Computed values

Ga1 N1 O1 Zn1 (space group Pca2_1, #29), N monovacancy (VN) by DD-RSH-CAM (remark: further charges may be stable) => trap level Et − Ev (+/3+) 1.21 eV, trap depth Ec − Et (+/3+) 2.21 eV, trap level Et − Ev (0/+) 3.39 eV, trap depth Ec − Et (0/+) 0.03 eV